1. zincblende GaAs, platinum-for-gallium substitution (PtGa), charge +1, spin 1, about Cs symmetry, nucleus: As with 4 Ga at 2.45 to 2.46 Å, 6.2 Å from the atom with the most spin, mean of 2 alike, the higher in isotropic coupling's size of 2 such: HSE06 (remark: the ground state is unsure; sensitive to the k-mesh; the isotropic part lacks core polarization; in a test radical the isotropic part was over 25% off the all-electron value) ⁷⁵As isotropic hyperfine coupling constant a_iso 22.3 MHz, ⁷⁵As anisotropic hyperfine constant b (A∥ = a + 2b) 4.77 MHz